Calculated properties

According to DFT (PBE), marcasite-type ruthenium diarsenide [Pnnm, orthorhombic] (biaxial ε∥ = -2.25%, (100) plane) has a calculated min. direct gap of 0.812 eV. At the GW (G₀W₀@PBE) level, ZnCdS₂ [P4̄m2, tetragonal] shows a calculated min. direct gap of 2.297 eV.